Relaxed structures from a DFT study of Ag on Ge's site at the 30° Shockley partial in Ge (Fd-3m)

They can include metastable forms and reference structures, such as a clean host or a free molecule. Learned potentials proposed many of the starting structures, and made any amorphous part.

The defect in the dipole's cell (AgGe575), relaxed in r2SCAN:
576
Lattice="21.4749 -19.7064 0.976 20.3655 19.7064 -0.8394 0 0 16.0607" pbc="T T T"
Ge 12.511 9.429 -0.345
Ge 28.773 10.247 -0.275
Ge 17.222 6.148 -0.168
Ge 26.498 6.956 -0.179
Ge 19.521 9.42 -0.157
Ge 26.472 9.408 -0.197
Ge 14.848 10.247 -0.227
Ge 21.842 10.234 -0.151
Ge 14.866 12.721 -0.213
Ge 17.279 3.689 -0.095
Ge 24.251 3.682 -0.07
Ge 24.19 6.137 -0.133
Ge 19.545 6.961 -0.137
Ge 21.847 12.694 -0.124
Ge 17.207 13.531 -0.139
Ge 24.164 13.512 -0.15
Ge 17.261 15.997 -0.063
Ge 24.203 15.971 -0.083
Ge 21.946 2.86 -0.049
Ge 19.608 16.811 -0.037
Ge 19.748 -0.417 0.088
Ge 15.199 0.405 0.073
Ge 22.048 0.403 0.069
Ge 12.935 -0.43 0.153
Ge 12.969 -2.901 0.286
Ge 26.894 -2.872 0.268
Ge 29.306 -6.978 0.417
Ge 31.62 -3.652 0.42
Ge 10.746 -6.304 0.461
Ge 31.628 -6.127 0.511
Ge 10.739 -3.896 0.457
Ge 8.409 -7.027 0.583
Ge 6.139 -2.895 0.696
Ge 33.918 -2.755 0.673
Ge 6.206 -0.409 0.871
Ge 3.95 0.428 0.971
Ge 41.285 -0.424 1.113
Ge 38.998 0.415 1.158
Ge 4.235 2.886 1.202
Ge 6.603 3.687 1.278
Ag 34.275 -0.384 1.371
Ge 6.649 6.155 1.367
Ge 34.575 3.736 1.507
Ge 34.584 6.181 1.547
Ge 8.998 6.942 1.577
Ge 11.344 10.28 1.632
Ge 13.711 6.14 1.741
Ge 29.967 6.997 1.687
Ge 29.946 9.439 1.701
Ge 9.602 -0.653 1.79
Ge 11.436 2.812 1.75
Ge 32.295 2.877 1.782
Ge 13.755 3.673 1.829
Ge 27.673 6.144 1.816
Ge 16.038 6.965 1.822
Ge 16.023 9.431 1.794
Ge 18.353 10.244 1.845
Ge 25.313 10.224 1.818
Ge 25.311 12.676 1.839
Ge 18.459 2.863 1.937
Ge 25.426 2.861 1.938
Ge 20.773 3.68 1.945
Ge 27.724 3.687 1.882
Ge 20.713 6.138 1.881
Ge 23.027 6.953 1.874
Ge 23.001 9.409 1.854
Ge 18.364 12.707 1.87
Ge 20.693 13.52 1.89
Ge 23.07 16.805 1.946
Ge 25.562 0.403 2.032
Ge 20.745 15.981 1.963
Ge 16.288 -0.42 2.133
Ge 23.258 -0.419 2.066
Ge 30.129 -0.394 2.077
Ge 11.75 0.384 2.132
Ge 18.587 0.408 2.092
Ge 18.766 -16.817 2.191
Ge 21.087 -15.987 2.172
Ge 21.068 -3.691 2.209
Ge 16.421 -2.877 2.225
Ge 23.381 -2.875 2.214
Ge 21.141 -13.527 2.252
Ge 16.523 -12.694 2.31
Ge 23.466 -12.71 2.264
Ge 16.524 -10.243 2.335
Ge 23.481 -10.248 2.298
Ge 18.836 -9.422 2.295
Ge 25.809 -9.436 2.342
Ge 18.812 -6.967 2.28
Ge 25.796 -6.972 2.323
Ge 14.172 -6.168 2.348
Ge 21.125 -6.149 2.269
Ge 14.128 -3.713 2.291
Ge 28.085 -3.689 2.319
Ge 28.124 -6.154 2.399
Ge 9.581 -3.01 2.43
Ge 30.402 -2.832 2.372
Ge 30.492 -10.278 2.505
Ge 11.897 -9.465 2.461
Ge 11.881 -7.026 2.48
Ge 32.832 -6.938 2.553
Ge 7.253 -6.22 2.608
Ge 7.276 -3.78 2.649
Ge 32.304 0.531 2.61
Ge 35.166 -6.097 2.733
Ge 35.163 -3.595 2.726
Ge 7.58 0.376 2.795
Ge 37.548 -2.857 2.905
Ge 2.834 -0.428 2.971
Ge 0.551 0.418 3.03
Ge 37.774 -0.388 3.127
Ge 35.54 0.593 3.312
Ge 7.804 2.824 3.268
Ge 35.718 3.003 3.527
Ge 10.178 6.083 3.62
Ge 33.434 7.002 3.576
Ge 10.175 3.586 3.683
Ge 31.119 3.856 3.715
Ge 31.101 6.268 3.706
Ge 12.511 6.944 3.72
Ge 12.512 9.43 3.668
Ge 28.79 10.231 3.736
Ge 17.216 6.142 3.847
Ge 26.51 6.961 3.829
Ge 26.479 9.414 3.815
Ge 14.842 10.267 3.778
Ge 14.85 12.75 3.784
Ge 14.95 2.855 3.881
Ge 28.881 2.874 3.891
Ge 17.273 3.681 3.921
Ge 24.258 3.679 3.941
Ge 24.202 6.136 3.879
Ge 19.54 6.958 3.877
Ge 19.521 9.419 3.854
Ge 21.842 10.235 3.862
Ge 21.855 12.696 3.885
Ge 17.196 13.542 3.87
Ge 24.175 13.513 3.861
Ge 17.236 16.01 3.937
Ge 24.224 15.973 3.924
Ge 28.905 0.402 4.035
Ge 21.953 2.861 3.963
Ge 19.585 16.815 3.977
Ge 19.796 -0.415 4.089
Ge 26.636 -0.422 4.1
Ge 15.076 0.402 4.12
Ge 22.096 0.405 4.07
Ge 22.222 -16.817 4.172
Ge 24.56 -15.987 4.193
Ge 17.666 -15.943 4.232
Ge 17.593 -3.697 4.232
Ge 24.559 -3.697 4.247
Ge 19.896 -2.872 4.205
Ge 12.769 -0.456 4.229
Ge 17.685 -13.497 4.3
Ge 24.622 -13.525 4.276
Ge 19.997 -12.687 4.269
Ge 26.961 -12.714 4.34
Ge 20 -10.232 4.3
Ge 22.318 -9.421 4.301
Ge 15.344 -6.976 4.343
Ge 22.294 -6.964 4.287
Ge 17.65 -6.152 4.289
Ge 24.615 -6.155 4.314
Ge 12.97 -2.904 4.307
Ge 26.875 -2.871 4.285
Ge 13.068 -10.272 4.437
Ge 26.988 -10.243 4.365
Ge 15.367 -9.427 4.354
Ge 29.336 -6.944 4.435
Ge 29.327 -9.428 4.485
Ge 10.699 -6.176 4.483
Ge 31.672 -6.076 4.526
Ge 10.683 -3.713 4.487
Ge 31.683 -3.578 4.454
Ge 8.406 -7.026 4.598
Ge 6.184 -2.927 4.7
Ge 34.076 -2.806 4.808
Ge 6.404 -0.46 4.815
Ge 4.103 0.407 4.931
Ge 41.202 -0.419 5.143
Ge 32.274 0.659 5.113
Ge 38.902 0.425 5.203
Ge 4.258 2.877 5.203
Ge 34.441 -0.378 5.286
Ge 6.618 3.68 5.272
Ge 6.66 6.151 5.371
Ge 34.574 3.828 5.54
Ge 34.584 6.25 5.583
Ge 9.004 6.942 5.586
Ge 11.345 10.279 5.646
Ge 32.282 3.025 5.671
Ge 29.944 9.446 5.742
Ge 11.406 2.793 5.78
Ge 13.739 3.655 5.849
Ge 13.701 6.127 5.759
Ge 27.664 6.152 5.837
Ge 16.031 6.96 5.833
Ge 29.959 7.007 5.75
Ge 16.019 9.43 5.797
Ge 25.313 10.22 5.832
Ge 18.465 2.863 5.948
Ge 27.711 3.698 5.888
Ge 20.716 6.138 5.891
Ge 23.029 6.952 5.883
Ge 23.001 9.407 5.866
Ge 18.352 10.241 5.853
Ge 18.367 12.706 5.871
Ge 25.307 12.671 5.858
Ge 20.698 13.52 5.896
Ge 23.08 16.807 5.947
Ge 30.223 -0.37 6
Ge 25.416 2.864 5.963
Ge 20.776 3.681 5.956
Ge 20.751 15.981 5.962
Ge 16.326 -0.422 6.098
Ge 23.221 -0.419 6.118
Ge 18.616 0.408 6.074
Ge 25.511 0.408 6.101
Ge 18.753 -16.814 6.225
Ge 21.08 -15.986 6.195
Ge 21.064 -3.69 6.228
Ge 16.425 -2.878 6.231
Ge 23.375 -2.874 6.234
Ge 21.134 -13.525 6.27
Ge 16.534 -12.675 6.326
Ge 23.461 -12.703 6.283
Ge 23.482 -10.24 6.313
Ge 18.839 -9.415 6.314
Ge 18.811 -6.961 6.302
Ge 25.805 -6.961 6.337
Ge 21.123 -6.147 6.288
Ge 14.133 -3.716 6.311
Ge 28.1 -3.666 6.329
Ge 11.58 0.357 6.254
Ge 16.528 -10.228 6.354
Ge 11.897 -9.468 6.449
Ge 25.813 -9.427 6.36
Ge 11.885 -7.03 6.443
Ge 14.177 -6.17 6.355
Ge 28.136 -6.136 6.412
Ge 30.432 -2.809 6.396
Ge 30.495 -10.278 6.52
Ge 32.835 -6.939 6.576
Ge 7.247 -6.227 6.628
Ge 9.55 -3.002 6.578
Ge 7.255 -3.79 6.697
Ge 35.177 -6.137 6.777
Ge 35.21 -3.661 6.846
Ge 37.577 -2.874 6.949
Ge 2.894 -0.424 6.916
Ge 7.402 0.413 6.914
Ge 0.603 0.418 6.985
Ge 9.536 -0.649 7.25
Ge 37.748 -0.406 7.222
Ge 7.769 2.846 7.3
Ge 35.45 0.454 7.382
Ge 35.661 2.919 7.504
Ge 10.169 6.086 7.639
Ge 33.426 7.033 7.612
Ge 10.157 3.592 7.703
Ge 31.152 3.725 7.746
Ge 31.132 6.181 7.73
Ge 12.506 6.942 7.735
Ge 12.513 9.426 7.681
Ge 26.497 6.958 7.849
Ge 26.472 9.409 7.833
Ge 14.851 10.243 7.796
Ge 28.773 10.248 7.755
Ge 14.874 12.715 7.808
Ge 14.966 2.853 7.893
Ge 28.868 2.896 7.901
Ge 17.281 3.688 7.932
Ge 17.224 6.147 7.856
Ge 24.19 6.139 7.898
Ge 19.546 6.961 7.889
Ge 19.522 9.421 7.866
Ge 21.843 10.234 7.875
Ge 21.848 12.694 7.899
Ge 17.216 13.521 7.885
Ge 24.165 13.511 7.876
Ge 24.203 15.969 7.941
Ge 29.049 0.446 8.006
Ge 21.944 2.861 7.982
Ge 24.248 3.684 7.96
Ge 17.277 15.982 7.959
Ge 19.619 16.808 7.99
Ge 19.745 -0.415 8.12
Ge 26.749 -0.411 8.088
Ge 15.202 0.404 8.103
Ge 22.044 0.405 8.102
Ge 22.238 -16.818 8.179
Ge 24.575 -15.99 8.195
Ge 19.886 -2.871 8.222
Ge 12.937 -0.431 8.183
Ge 17.617 -15.978 8.254
Ge 17.663 -13.52 8.32
Ge 24.629 -13.528 8.283
Ge 19.982 -12.703 8.287
Ge 26.969 -12.723 8.349
Ge 19.996 -10.243 8.316
Ge 22.315 -9.425 8.318
Ge 22.298 -6.965 8.301
Ge 17.638 -6.148 8.307
Ge 24.621 -6.15 8.328
Ge 17.584 -3.692 8.25
Ge 24.566 -3.689 8.26
Ge 12.969 -2.902 8.316
Ge 26.888 -2.866 8.299
Ge 26.989 -10.25 8.378
Ge 15.361 -9.425 8.374
Ge 15.332 -6.975 8.363
Ge 13.046 -10.232 8.465
Ge 29.326 -9.432 8.498
Ge 29.329 -6.947 8.451
Ge 10.747 -6.306 8.492
Ge 31.664 -6.089 8.548
Ge 10.74 -3.898 8.487
Ge 31.664 -3.593 8.487
Ge 8.409 -7.026 8.613
Ge 6.14 -2.898 8.722
Ge 34.039 -2.828 8.87
Ge 6.211 -0.412 8.89
Ge 3.957 0.428 8.985
Ge 41.306 -0.427 9.126
Ge 39.024 0.417 9.18
Ge 4.238 2.886 9.229
Ge 6.605 3.687 9.306
Ge 34.27 -0.388 9.387
Ge 6.651 6.155 9.396
Ge 34.57 3.767 9.556
Ge 34.585 6.207 9.589
Ge 8.999 6.94 9.606
Ge 29.956 7.018 9.732
Ge 29.941 9.454 9.741
Ge 11.347 10.27 9.661
Ge 9.601 -0.654 9.818
Ge 11.436 2.81 9.779
Ge 32.265 2.995 9.786
Ge 13.712 6.136 9.769
Ge 16.041 6.958 9.847
Ge 16.028 9.42 9.816
Ge 25.313 10.225 9.849
Ge 13.756 3.671 9.858
Ge 27.714 3.7 9.916
Ge 20.712 6.141 9.911
Ge 27.666 6.155 9.851
Ge 23.027 6.955 9.905
Ge 23 9.411 9.884
Ge 18.356 10.236 9.871
Ge 18.372 12.698 9.896
Ge 25.31 12.677 9.869
Ge 20.699 13.515 9.917
Ge 18.459 2.866 9.968
Ge 25.419 2.866 9.972
Ge 20.773 3.683 9.977
Ge 20.753 15.974 9.991
Ge 23.077 16.803 9.974
Ge 23.249 -0.417 10.103
Ge 30.099 -0.392 10.083
Ge 18.587 0.41 10.126
Ge 25.547 0.409 10.074
Ge 18.771 -16.817 10.227
Ge 21.091 -15.986 10.202
Ge 21.064 -3.69 10.239
Ge 23.376 -2.873 10.244
Ge 16.288 -0.418 10.166
Ge 11.749 0.383 10.162
Ge 21.142 -13.527 10.281
Ge 16.527 -12.688 10.346
Ge 23.467 -12.709 10.294
Ge 23.483 -10.246 10.327
Ge 18.836 -9.42 10.326
Ge 18.811 -6.965 10.311
Ge 21.124 -6.148 10.299
Ge 14.127 -3.71 10.323
Ge 28.084 -3.68 10.348
Ge 16.421 -2.875 10.256
Ge 16.525 -10.237 10.369
Ge 25.811 -9.433 10.373
Ge 25.799 -6.968 10.352
Ge 14.172 -6.164 10.38
Ge 28.127 -6.147 10.431
Ge 30.406 -2.824 10.426
Ge 32.257 0.634 10.419
Ge 30.494 -10.28 10.536
Ge 11.894 -9.456 10.504
Ge 11.879 -7.019 10.518
Ge 9.58 -3.011 10.46
Ge 32.842 -6.95 10.59
Ge 7.253 -6.221 10.64
Ge 7.275 -3.781 10.679
Ge 35.192 -6.163 10.785
Ge 7.577 0.374 10.823
Ge 35.238 -3.696 10.854
Ge 37.61 -2.898 10.953
Ge 2.858 -0.43 10.987
Ge 0.585 0.415 11.041
Ge 37.91 -0.44 11.175
Ge 35.651 0.386 11.302
Ge 7.803 2.821 11.297
Ge 35.706 2.871 11.501
Ge 10.177 6.078 11.65
Ge 33.437 6.998 11.623
Ge 10.174 3.582 11.712
Ge 31.098 6.281 11.745
Ge 12.511 6.936 11.749
Ge 12.513 9.42 11.699
Ge 31.112 3.872 11.764
Ge 26.476 9.418 11.85
Ge 14.852 10.232 11.811
Ge 28.788 10.234 11.778
Ge 14.873 12.698 11.827
Ge 14.95 2.856 11.912
Ge 28.878 2.885 11.92
Ge 17.216 6.144 11.878
Ge 24.199 6.139 11.913
Ge 19.539 6.959 11.909
Ge 26.507 6.965 11.866
Ge 19.52 9.42 11.887
Ge 21.842 10.235 11.894
Ge 21.855 12.696 11.918
Ge 17.211 13.512 11.905
Ge 24.175 13.513 11.893
Ge 21.953 2.863 11.997
Ge 17.272 3.682 11.953
Ge 24.258 3.682 11.977
Ge 17.264 15.971 11.99
Ge 24.224 15.973 11.957
Ge 19.605 16.802 12.011
Ge 19.795 -0.413 12.124
Ge 26.651 -0.416 12.128
Ge 22.095 0.407 12.107
Ge 28.923 0.414 12.069
Ge 22.229 -16.819 12.199
Ge 24.565 -15.988 12.221
Ge 19.896 -2.87 12.237
Ge 15.074 0.403 12.152
Ge 17.64 -15.986 12.261
Ge 17.673 -13.528 12.331
Ge 24.624 -13.526 12.305
Ge 19.987 -12.705 12.299
Ge 19.994 -10.245 12.33
Ge 22.313 -9.429 12.331
Ge 22.291 -6.969 12.316
Ge 17.65 -6.151 12.321
Ge 24.612 -6.157 12.342
Ge 17.593 -3.696 12.264
Ge 24.554 -3.697 12.273
Ge 12.969 -2.902 12.339
Ge 26.867 -2.868 12.313
Ge 12.767 -0.454 12.261
Ge 26.962 -12.716 12.369
Ge 26.988 -10.246 12.394
Ge 15.367 -9.425 12.387
Ge 15.344 -6.974 12.375
Ge 13.07 -10.273 12.476
Ge 29.326 -9.433 12.514
Ge 29.334 -6.95 12.464
Ge 10.697 -6.171 12.519
Ge 10.68 -3.708 12.52
Ge 31.69 -3.6 12.491
Ge 8.404 -7.023 12.635
Ge 31.672 -6.094 12.557
Ge 6.184 -2.927 12.731
Ge 6.404 -0.459 12.848
Ge 34.087 -2.853 12.857
Ge 4.102 0.405 12.965
Ge 32.355 0.608 12.994
Ge 41.279 -0.434 13.163
Ge 39.015 0.414 13.214
Ge 4.258 2.875 13.235
Ge 34.515 -0.436 13.307
Ge 6.618 3.676 13.303
Ge 6.659 6.147 13.401
Ge 34.606 3.737 13.551
Ge 34.6 6.184 13.603
Ge 9.003 6.936 13.615
Ge 32.304 2.963 13.67
Ge 11.343 10.268 13.675
Ge 11.405 2.793 13.811
Ge 13.7 6.127 13.792
Ge 29.965 6.996 13.797
Ge 16.022 9.423 13.839
Ge 29.946 9.439 13.78
Ge 13.738 3.655 13.88
Ge 27.719 3.697 13.926
Ge 20.714 6.14 13.924
Ge 27.666 6.152 13.871
Ge 16.031 6.955 13.869
Ge 23.027 6.954 13.917
Ge 22.998 9.409 13.899
Ge 18.353 10.237 13.891
Ge 25.31 10.222 13.866
Ge 18.37 12.7 13.917
Ge 25.305 12.673 13.892
Ge 20.699 13.517 13.933
Ge 30.289 -0.379 13.992
Ge 18.463 2.865 13.98
Ge 25.423 2.863 13.995
Ge 20.775 3.682 13.989
Ge 20.756 15.978 14.005
Ge 23.082 16.807 13.983
Ge 16.324 -0.421 14.13
Ge 23.235 -0.418 14.149
Ge 18.614 0.41 14.107
Ge 25.531 0.406 14.135
Ge 18.767 -16.821 14.249
Ge 21.086 -15.985 14.222
Ge 21.138 -13.526 14.299
Ge 23.462 -12.705 14.313
Ge 23.481 -10.243 14.342
Ge 18.838 -9.422 14.343
Ge 18.81 -6.966 14.331
Ge 21.123 -6.149 14.318
Ge 14.133 -3.715 14.342
Ge 21.065 -3.691 14.258
Ge 28.087 -3.672 14.347
Ge 16.424 -2.877 14.262
Ge 23.377 -2.875 14.264
Ge 11.576 0.358 14.286
Ge 16.534 -12.692 14.355
Ge 16.527 -10.241 14.383
Ge 25.811 -9.431 14.39
Ge 25.802 -6.965 14.364
Ge 14.177 -6.169 14.386
Ge 28.131 -6.144 14.439
Ge 30.416 -2.828 14.413
Ge 30.492 -10.285 14.55
Ge 11.897 -9.468 14.483
Ge 11.884 -7.029 14.475
Ge 32.831 -6.954 14.608
Ge 9.547 -2.999 14.61
Ge 7.244 -6.224 14.663
Ge 7.253 -3.787 14.731
Ge 35.184 -6.178 14.796
Ge 35.203 -3.72 14.884
Ge 37.576 -2.891 14.97
Ge 2.899 -0.424 14.96
Ge 0.609 0.412 15.034
Ge 7.395 0.413 14.951
Ge 37.846 -0.424 15.181
Ge 9.532 -0.647 15.285
Ge 7.767 2.847 15.333
Ge 35.57 0.325 15.423
Ge 35.683 2.824 15.528
Ge 33.438 7.002 15.626
Ge 10.155 3.593 15.735
Ge 10.168 6.087 15.67
Ge 31.196 3.65 15.786
Ge 31.155 6.126 15.757
Ge 12.505 6.944 15.767
Ge 14.965 2.855 15.924
Ge 28.889 2.881 15.929
Ge 29.112 0.435 16.03
Ge 26.792 -0.415 16.113
Ge 22.236 -16.821 16.21
Ge 24.572 -15.996 16.227
Ge 17.612 -15.992 16.276
Ge 17.666 -13.533 16.349
Ge 24.625 -13.535 16.314
Ge 19.983 -12.707 16.316
Ge 19.995 -10.247 16.346
Ge 22.316 -9.427 16.348
Ge 22.299 -6.966 16.331
Ge 17.638 -6.151 16.337
Ge 17.585 -3.694 16.28
Ge 24.569 -3.689 16.288
Ge 19.888 -2.873 16.253
Ge 26.962 -12.734 16.379
Ge 26.979 -10.265 16.407
Ge 15.361 -9.432 16.401
Ge 15.332 -6.98 16.391
Ge 24.622 -6.151 16.357
Ge 13.051 -10.255 16.485
Ge 29.311 -9.454 16.527
